[PBEsol] KCN (potassium cyanide) (space group Cc), (010) facet, 4.4 Å film: IP = 6.52 eV
[rVV10] ScSbSe3 (space group P2_1/m), 2D sheet, 1 layer: IP = 5.61 eV